First-principles data

Task: estimate the ωB97M-V//r2SCAN+rVV10 result for the reaction O-H* + Ru(tmm)(CO)3 → O-Ru(CO)3(tmm·H)* (Ru(tmm)(CO)3 = tricarbonyl(trimethylenemethane)ruthenium) at a full inhibitor layer of ethanol (bound by EtOH + OH* → C2H5O* + H2O; 5.4 per nm²), less one molecule per cell, on amorphous Al2O3 with 7.2 OH/nm² (1.11 nm² cell) (remark: not checked against measurements; one patch of a glass that a learned potential made; the slab has a lower form).
Answer: ΔE‡ relative to the separated reactants 2.44 eV, energy barrier with respect to the adsorbed state 3.23 eV, change in transition-state energy due to the inhibitor (inhibited − uninhibited, most favorable site on each) 1.80 eV and energy of the adsorbed products relative to the separated reactants 1.55 eV